Calculated properties

bare Cu(111), reaction N2H4 → NHNH2* + H* (dissociative adsorption), 0.88 nm² cell
functional: rev-vdW-DF2//r2SCAN+rVV10
remark: not checked against measurements
E_ads before reaction (negative = bound): -0.75 eV
reaction energy from separated reactants to product: -0.62 eV

Si(110) surface with each topmost Si atom bonded to one H atom, etch step (*Si)(*SiH)2Si• + CF4(g) → (*Si)(*SiH)2SiF + CF3(g) (the dangling bond taking F from CF4), 1.25 nm² cell
functional: rev-vdW-DF2//r2SCAN+rVV10
remark: not checked against measurements
adsorption energy E_ads before reaction (negative = exothermic): -0.13 eV
net energy change from isolated reactants to isolated products: -0.25 eV
ΔE_rxn from isolated reactants to adsorbed products (before desorption): -0.41 eV
desorption energy E_des of the volatile product: 0.16 eV

ZnF2(110), ligand transfer F* + AlCl2(CH3) → Cl* + AlFCl(CH3), which hands Cl to a top Zn atom (originally bonded to 5 F), 1.65 nm² cell
functional: RPBE//r2SCAN+rVV10
remark: not checked against measurements
E_ads before reaction (negative = bound): -1.00 eV
energy of reaction between the separated reactants and the separated products: -0.31 eV

otherwise H-terminated Ge(001)-(2×1), reaction SiH3CH3(g) → SiH3* + CH3* (dissociative adsorption; SiH3 goes to the Sn atom and CH3 to the Ge atom) at neighbouring atoms of two dimers in one row (bare Ge and bare Sn), 2.56 nm² cell
functional: rev-vdW-DF2//r2SCAN+rVV10
remark: not checked against measurements
E_ads before reaction (negative = bound): -0.45 eV
reaction energy from separated reactants to product: -1.09 eV

SiO2(101) (α-cristobalite, 4.9 Cl/nm²), etch step (*O)3SiCl + HCl(g) → (*O)2SiCl2 + *OH (HCl breaking the Si-O back bond), 1.63 nm² cell
functional: HSE06-D3(BJ)//r2SCAN+rVV10 with a ωB97M-V cluster correction
remark: not checked against measurements
adsorption energy E_ads before reaction (negative = exothermic): -0.19 eV
product energy relative to the separated reactants: 0.86 eV

clean InAs(111)B-(2×2) surface, reaction Sb(CH3)3(g) → Sb(CH3)2* + CH3* (dissociative adsorption) at two atoms of one trimer (bare As and bare As), 1.92 nm² cell
functional: RPBE//r2SCAN+rVV10
remark: not checked against measurements
E_ads before reaction (negative = bound): 0.25 eV
energy of the product at the best site found, relative to the separated reactants: 0.28 eV

β-Si3N4(0001) (NH2: 6.0 nm⁻², NH: 6.0 nm⁻²), etch step (*N)2(*NH)SiCl + HF(g) → (*N)(*NH)SiClF + *NH (HF breaking the Si-N back bond (to *N)), 1.50 nm² cell
functional: HSE06-D3(BJ)//r2SCAN+rVV10
remark: not checked against measurements
adsorption energy E_ads before reaction (negative = exothermic): -0.76 eV
product energy relative to the separated reactants: 0.29 eV
product energy relative to the separated reactants at the best site found: 0.01 eV

beta-ZrF4 (100), ligand transfer F* + SiCl4 → Cl* + SiFCl3, which hands Cl to a top Zr atom (originally bonded to 6 F; already with 2 Cl in place of as many F), 1.54 nm² cell
functional: r2SCAN+rVV10
remark: not checked against measurements
E_ads before reaction (negative = bound): -0.56 eV
energy of reaction from the isolated reactants to the adsorbed products, without desorption: 0.21 eV

Ge(100)-(2×1), OH + H on every dimer, non-alternating (all OH on the same side of the dimer row), reaction O-H* + AlMe3 → O-AlMe2* + CH4 (first ligand exchange), 1.28 nm² cell
functional: r2SCAN+rVV10
remark: not checked against measurements
E_ads before reaction (negative = bound): -1.51 eV
E(separated products) − E(separated reactants): -2.51 eV
best-site reaction energy including product desorption, from separated reactants to separated products (best of the sites found): -2.60 eV
energy of reaction from isolated reactants to adsorbed products, before any product desorbs: -2.71 eV
desorption energy E_des (gaseous product): 0.19 eV

clean anatase-TiO2(101), reaction N2H4 → NHNH2* + H* (dissociative adsorption), 1.16 nm² cell
functional: r2SCAN+rVV10
remark: not checked against measurements
adsorption energy E_ads of the reactant (negative = exothermic): -1.47 eV
reaction energy ΔE (separated reactants → product): -0.55 eV
ΔE_rxn relative to the separated reactants, best site found: -0.72 eV

Cl-covered Si0.5Ge0.5(100) surface (2×1, 1 Cl on each dimer atom), etch step (*Ge)2SiCl2 + H(g) → (*Ge)SiHCl2 + *Ge• (H• breaking the Si-Ge back bond, from the Si side; once the site has reacted with 1 Cl2), at a site with one Si that starts bonded to Cl at 2.03, Cl at 2.09, Ge at 2.37 and Ge at 2.43 Å, whose 2.43 Å bond breaks, 1.22 nm² cell
functional: RPBE//r2SCAN+rVV10
remark: not checked against measurements; includes the strain of a crowded layer; one random arrangement of the alloy
adsorption energy E_ads before reaction (negative = exothermic): 0.09 eV
product energy relative to the separated reactants: -1.53 eV
product energy relative to the separated reactants at the best site found: -2.24 eV

hydroxylated α-Al2O3(0001) surface bearing 15.3 bridging OH per nm², reaction O-TiCl3* + H2O → O-TiCl2(OH)* + HCl (co-reactant's ligand exchange; following O-H* + TiCl4 → O-TiCl3* + HCl; the grafted Ti is bonded to one O and two OH of the surface), 1.37 nm² cell
functional: rev-vdW-DF2//r2SCAN+rVV10
remark: not checked against measurements
adsorption energy E_ads of the reactant (negative = exothermic): -0.75 eV
net energy change from isolated reactants to isolated products: 0.23 eV
E(adsorbed products before desorption) − E(separated reactants): -0.35 eV
desorption energy of the gaseous byproduct: 0.58 eV